MgCdS2 [No. 115], (100)-oriented surface, film thickness 18.3 Å by DFT-LDA (remark: doubtful: it includes the strain energy of another functional's geometry) => surface formation energy 0.60 J/m^2
MgLa2Y [No. 99], (110)-oriented surface, film thickness 10.4 Å by SevenNet-0 (machine-learned potential) => surface formation energy 0.49 J/m^2
TiMoCu [No. 129], (100)-oriented surface, film thickness 6.2 Å by MACE-MPA-0 (machine-learned potential) => surface formation energy 2.39 J/m^2
Pt2AuZn3 [P4/mmm], (110) surface, 6.0 Å film by HSE (remark: doubtful: it includes the strain energy of another functional's geometry) => surface formation energy 1.40 J/m^2
Mn2VS4 [No. 12], (110)-oriented surface, film thickness 9.2 Å by r²SCAN => surface formation energy 0.58 J/m^2
V5Cr4Ni [P4/mmm], (110) surface, 8.2 Å film by HSEsol (remark: doubtful: it includes the strain energy of another functional's geometry) => surface formation energy 3.27 J/m^2
PtNi2B [No. 63], (001)-oriented surface, film thickness 10.5 Å by PET-OMat-S (machine-learned potential) => surface formation energy 1.79 J/m^2
Ti4TaRu [No. 12], (110)-oriented surface, film thickness 11.6 Å by GGA-PBEsol => surface formation energy 2.32 J/m^2
FeZn2 [Cmcm], (001) surface, 6.3 Å film by HSE (remark: doubtful: it includes the strain energy of another functional's geometry) => surface formation energy 1.14 J/m^2
BaCuBi [I41md], (100) surface, 9.4 Å film by r²SCAN => surface formation energy 0.72 J/m^2
Sr2Pt2Al3 [No. 12], (001)-oriented surface, film thickness 12.9 Å by HISS (remark: doubtful: it includes the strain energy of another functional's geometry) => surface formation energy 1.07 J/m^2
Fe6ZrGe4 [No. 166], (0001)-oriented surface, film thickness 13.1 Å by r²SCAN (remark: not the ground state) => surface formation energy 1.51 J/m^2
InGa4As5 [No. 119], (100)-oriented surface, film thickness 8.1 Å by HSE => surface formation energy 0.62 J/m^2
CaMgP [No. 139], (100)-oriented surface, film thickness 6.1 Å by MACE-MPA-0 (machine-learned potential) => surface formation energy 0.82 J/m^2
Ti3Pd4In2 [No. 164], (10-10)-oriented surface, film thickness 7.7 Å by DFT-LDA (remark: doubtful: it includes the strain energy of another functional's geometry) => surface formation energy 1.76 J/m^2
Al2Te3 [No. 9], (010)-oriented surface, film thickness 19.0 Å by SevenNet-l3i5 (machine-learned potential) => surface formation energy 0.22 J/m^2